Calculated properties

At the the study of doping limits (r²SCAN+rVV10, against HSE06's band edges) level, BeCd₄Se₅ in I4̄ shows an n-type Fermi-level pinning position below the conduction band edge of -0.49 eV and a p-type doping limit relative to the valence band maximum of -0.29 eV. At the the study of doping limits (r²SCAN, against HSE06's band edges) level, BaCa2In6O12 in P-6 shows an n-type Fermi-level pinning position below the conduction band edge of 1.34 eV and a p-type doping limit relative to the valence band maximum of 1.26 eV. At the the study of doping limits (r²SCAN, against HSE06's band edges) level, lithium zinc antimonide (LiZnSb) in P6₃mc shows an n-type Fermi-level pinning position below the conduction band edge of 0.83 eV and a p-type doping limit relative to the valence band maximum of -0.98 eV. According to the study of doping limits (r²SCAN, against HSE06's band edges), Na₂PtS₂ in Cmc2₁ has an n-type Fermi-level pinning position below the conduction band edge of 0.31 eV. At the the study of doping limits (r²SCAN+rVV10, against HSE06's band edges) level, Cu₂HgSe₃SnTe in Cm shows an n-type Fermi-level pinning position below the conduction band edge of -0.24 eV and a p-type doping limit relative to the valence band maximum of -0.10 eV. At the the study of doping limits (r²SCAN, against HSE06's band edges) level, AlCuSSe in I2₁2₁2₁ shows an n-type Fermi-level pinning position below the conduction band edge of 1.22 eV and a p-type doping limit relative to the valence band maximum of -0.14 eV. At the the study of doping limits (r²SCAN, against HSE06's band edges) level, open-framework elemental silicon (Si24) shows an n-type Fermi-level pinning position below the conduction band edge of -1.15 eV, a p-type doping limit relative to the valence band maximum of -1.12 eV and a lower of the n-type and p-type doping limits of -1.15 eV. At the the study of doping limits (r²SCAN+rVV10, against HSE06's band edges) level, BaI₆K₄ in R3̄c shows an n-type Fermi-level pinning position below the conduction band edge of 0.33 eV. According to the study of doping limits (r²SCAN, against HSE06's band edges), GaSiTc in P4/nmm has an n-type Fermi-level pinning position below the conduction band edge of -0.01 eV, a p-type doping limit relative to the valence band maximum of 0.02 eV and a max(n-type doping limit below CBM, p-type doping limit above VBM) of 0.02 eV. According to the study of doping limits (r²SCAN, against HSE06's band edges), AgGaMgTe₃ in Cm has an n-type Fermi-level pinning position below the conduction band edge of 0.26 eV and a p-type doping limit relative to the valence band maximum of -0.04 eV. According to the study of doping limits (r²SCAN+rVV10, against HSE06's band edges), In₂SnTe in I4̄2d has an n-type Fermi-level pinning position below the conduction band edge of -0.42 eV, a p-type doping limit relative to the valence band maximum of 0.09 eV and a lower of the n-type and p-type doping limits of -0.42 eV. According to the study of doping limits (r²SCAN, against HSE06's band edges), Cd₂K₂O₃ in P2₁/c has an n-type Fermi-level pinning position below the conduction band edge of -0.93 eV and a p-type doping limit relative to the valence band maximum of 0.80 eV. At the the study of doping limits (r²SCAN, against HSE06's band edges) level, hexagonal dilithium peroxide shows an n-type Fermi-level pinning position below the conduction band edge of 2.24 eV and a p-type doping limit relative to the valence band maximum of -0.69 eV. According to the study of doping limits (r²SCAN+rVV10, against HSE06's band edges), AgCuIn2Te2S2 in C2 has an n-type Fermi-level pinning position below the conduction band edge of 0.07 eV and a p-type doping limit relative to the valence band maximum of -0.05 eV. According to the study of doping limits (r²SCAN, against HSE06's band edges), Zn3AuGaS5 in P1 has an n-type Fermi-level pinning position below the conduction band edge of 1.637 eV and a p-type doping limit relative to the valence band maximum of 1.19 eV. At the the study of doping limits (r²SCAN, against HSE06's band edges) level, antifluorite magnesium methanide shows an n-type Fermi-level pinning position below the conduction band edge of -0.05 eV and a p-type doping limit relative to the valence band maximum of 0.19 eV.